{"compound": "Mg3ZnO2S2", "space_group": "Pmm2", "method": "HISS", "remark": "doubtful: the cell and its end members may not have kept one structure", "Mg2OS–Zn2OS mixing energy (Pmmn endmembers as reference) [meV per atom]": -31.96}